dissociation of adsorbed C2H4 into CH2CH* and H* on Si-terminated CoSi2(111) by rev-vdW-DF2 → breaking C-H bond distance at the TS 1.48 Å, magnitude of the TS imaginary frequency with the slab atoms held fixed 713 cm-1, Q_ads^TS (Bader, net) -1.16 e, E_ZPE(TS) − E_ZPE(IS) -0.14 eV
dissociation of adsorbed CHCHCCHCHC into adsorbed CCHCHCCHC and H on Ru(10-11) by rev-vdW-DF2 → breaking C-H bond distance at the TS 1.54 Å, magnitude of the TS imaginary frequency with the slab atoms held fixed 865 cm-1, Q_ads^TS (Bader, net) -1.42 e, E_ZPE(TS) − E_ZPE(IS) -0.13 eV
the reaction RuCp2* → Ru(cyclo[CCHCHCHCH])(Cp)* + H* on Al-terminated RuAl(100) precovered with 5.0 C2H5 per nm², 1.61 nm² cell by rev-vdW-DF2 → breaking C-H bond distance at the TS 1.52 Å, magnitude of the TS imaginary frequency with the slab atoms held fixed 1418 cm-1, Q_ads^TS (Bader, net) -0.55 e, E_ZPE(TS) − E_ZPE(IS) -0.17 eV
cleavage of adsorbed CH3NH into adsorbed CH2NH and one H adatom on the Si-terminated (021) face of TiSi2 in the C49 structure (lattice constants ordered a < c < b) by rev-vdW-DF2 → breaking C-H bond distance at the TS 1.82 Å, magnitude of the TS imaginary frequency with the slab atoms held fixed 502 cm-1, Q_ads^TS (Bader, net) -1.25 e, E_ZPE(TS) − E_ZPE(IS) -0.19 eV
dissociation of adsorbed CH3CH2CHC into adsorbed CH3CHCHC and H on Ir(111) by rev-vdW-DF2 → breaking C-H bond distance at the TS 1.50 Å, magnitude of the TS imaginary frequency with the slab atoms held fixed 748 cm-1, Q_ads^TS (Bader, net) -0.25 e, E_ZPE(TS) − E_ZPE(IS) -0.14 eV
dissociation of adsorbed CH3C(C)CH3 into adsorbed CH3C(C)CH2 and H on Ni(111) by rev-vdW-DF2 → breaking C-H bond distance at the TS 1.54 Å, magnitude of the TS imaginary frequency with the slab atoms held fixed 995 cm-1, Q_ads^TS (Bader, net) -0.48 e, E_ZPE(TS) − E_ZPE(IS) -0.17 eV
formation of cyclo[CCCH2CH2CCCH2CH]* and H* from cyclo[CCCH2CH2CCHCH2CH]* on the Rh(211) facet by rev-vdW-DF2 → breaking C-H bond distance at the TS 1.57 Å, magnitude of the TS imaginary frequency with the slab atoms held fixed 805 cm-1, Q_ads^TS (Bader, net) -0.64 e, E_ZPE(TS) − E_ZPE(IS) -0.15 eV
dissociation of adsorbed CH3CH(CH3)O into adsorbed CH3C(CH3)O and H on Cu(111) by rev-vdW-DF2 → breaking C-H bond distance at the TS 1.72 Å, magnitude of the TS imaginary frequency with the slab atoms held fixed 791 cm-1, Q_ads^TS (Bader, net) -0.48 e, E_ZPE(TS) − E_ZPE(IS) -0.21 eV
reaction Ta(N(CH3)2)* → Ta(CH3NCH2)* + H* on Si-terminated TaSi2(10-12) by rev-vdW-DF2 (remark: the barrier may be too low, as DFT didn't follow the whole path) → breaking C-H bond distance at the TS 1.75 Å, magnitude of the TS imaginary frequency with the slab atoms held fixed 804 cm-1, Q_ads^TS (Bader, net) 0.54 e, E_ZPE(TS) − E_ZPE(IS) -0.17 eV
reaction Sc(Cp)* → Sc(cyclo[CCHCHCHCH])* + H* on Sc/Si-terminated ScSi(010) (axes c < a < b) by rev-vdW-DF2 (remark: the program warned about an electronic state) → breaking C-H bond distance at the TS 1.70 Å, magnitude of the TS imaginary frequency with the slab atoms held fixed 1057 cm-1, Q_ads^TS (Bader, net) -0.46 e, E_ZPE(TS) − E_ZPE(IS) -0.19 eV
surface reaction CH3CH2CH2CH2_ads → CH3CH2CH2CH_ads + H_ads on NiSi(111), Ni/Si termination by rev-vdW-DF2 (remark: the barrier may be too low, as DFT didn't follow the whole path) → breaking C-H bond distance at the TS 1.87 Å, magnitude of the TS imaginary frequency with the slab atoms held fixed 592 cm-1, Q_ads^TS (Bader, net) -0.94 e, E_ZPE(TS) − E_ZPE(IS) -0.14 eV
formation of cyclo[CCHCHCH(O)CHCH]* and H* from cyclo[CH(O)CHCHCHCHCH]* on the Mo(110) facet by rev-vdW-DF2 → breaking C-H bond distance at the TS 1.72 Å, magnitude of the TS imaginary frequency with the slab atoms held fixed 1013 cm-1, Q_ads^TS (Bader, net) -1.96 e, E_ZPE(TS) − E_ZPE(IS) -0.20 eV
dissociation of adsorbed Nb(CH3)2 into Nb(CH2)(CH3)* and H* on Si-terminated NbSi2(10-12) by rev-vdW-DF2 → breaking C-H bond distance at the TS 1.63 Å, magnitude of the TS imaginary frequency with the slab atoms held fixed 1051 cm-1, Q_ads^TS (Bader, net) -0.99 e, E_ZPE(TS) − E_ZPE(IS) -0.16 eV
surface reaction CpH_ads → Cp_ads + H_ads on NiSi2(111) with Si termination by rev-vdW-DF2 → breaking C-H bond distance at the TS 1.33 Å, magnitude of the TS imaginary frequency with the slab atoms held fixed 657 cm-1, Q_ads^TS (Bader, net) -0.32 e, E_ZPE(TS) − E_ZPE(IS) -0.20 eV
the reaction CH4* → CH3* + H* on Al/Sc-terminated Al3Sc(111) by rev-vdW-DF2 → breaking C-H bond distance at the TS 1.77 Å, magnitude of the TS imaginary frequency with the slab atoms held fixed 725 cm-1, Q_ads^TS (Bader, net) -0.93 e, E_ZPE(TS) − E_ZPE(IS) -0.19 eV
loss of one H atom from adsorbed CH3CH(CH2)CH3 to the surface, forming CH3C(CH2)CH3* and H*, on Al-terminated CuAl2(001) (θ phase) by rev-vdW-DF2 → breaking C-H bond distance at the TS 1.97 Å, magnitude of the TS imaginary frequency with the slab atoms held fixed 201 cm-1, Q_ads^TS (Bader, net) -0.87 e, E_ZPE(TS) − E_ZPE(IS) -0.16 eV
C2H4* → CH2CH* + H* on the Mo/Si-terminated (110) surface of tetragonal MoSi2 by rev-vdW-DF2 → breaking C-H bond distance at the TS 1.76 Å, magnitude of the TS imaginary frequency with the slab atoms held fixed 787 cm-1, Q_ads^TS (Bader, net) -1.64 e, E_ZPE(TS) − E_ZPE(IS) -0.14 eV
the reaction Ru(dmbd)(CO)3* → Ru(CH3C(CH)C(CH2)CH3)(CO)3* + H* on Ru/Si-terminated CsCl-type RuSi(110) precovered with 1.2 dmbd per nm², 1.7 nm² cell, dmbd: 2,3-dimethylbutadiene by rev-vdW-DF2 → breaking C-H bond distance at the TS 1.92 Å, magnitude of the TS imaginary frequency with the slab atoms held fixed 390 cm-1, Q_ads^TS (Bader, net) -0.37 e, E_ZPE(TS) − E_ZPE(IS) -0.19 eV
the reaction CH3CH2CH2CH* → CH3CH2CH2C* + H* on Al-terminated γ-TiAl(110) by rev-vdW-DF2 → breaking C-H bond distance at the TS 1.65 Å, magnitude of the TS imaginary frequency with the slab atoms held fixed 907 cm-1, Q_ads^TS (Bader, net) -2.00 e, E_ZPE(TS) − E_ZPE(IS) -0.15 eV
dissociation of adsorbed N(CH3)3 into CH3N(CH2)CH3* and H* on Al-terminated Al3Ta(110) by rev-vdW-DF2 → breaking C-H bond distance at the TS 1.50 Å, magnitude of the TS imaginary frequency with the slab atoms held fixed 1382 cm-1, Q_ads^TS (Bader, net) -0.78 e, E_ZPE(TS) − E_ZPE(IS) -0.18 eV
C5H6(a) → C5H5(a) + H(a) on CoAl(110) (Al/Co-terminated) by rev-vdW-DF2 → breaking C-H bond distance at the TS 1.46 Å, magnitude of the TS imaginary frequency with the slab atoms held fixed 829 cm-1, Q_ads^TS (Bader, net) -0.70 e, E_ZPE(TS) − E_ZPE(IS) -0.15 eV
the reaction CH2NH* → CHNH* + H* on Si-terminated Mo3Si(110) by rev-vdW-DF2 → breaking C-H bond distance at the TS 1.59 Å, magnitude of the TS imaginary frequency with the slab atoms held fixed 608 cm-1, Q_ads^TS (Bader, net) -1.03 e, E_ZPE(TS) − E_ZPE(IS) -0.18 eV
surface reaction CH2CNHCH2_ads → CH2CNHCH_ads + H_ads on CoSi(100), Co/Si termination by rev-vdW-DF2 → breaking C-H bond distance at the TS 1.62 Å, magnitude of the TS imaginary frequency with the slab atoms held fixed 738 cm-1, Q_ads^TS (Bader, net) -0.87 e, E_ZPE(TS) − E_ZPE(IS) -0.14 eV
reaction tmm* → CH2C(CH)CH2* + H* on N-terminated ε-TaN(10-11), tmm: trimethylenemethane by rev-vdW-DF2 → breaking C-H bond distance at the TS 1.57 Å, magnitude of the TS imaginary frequency with the slab atoms held fixed 1280 cm-1, Q_ads^TS (Bader, net) -0.92 e, E_ZPE(TS) − E_ZPE(IS) -0.15 eV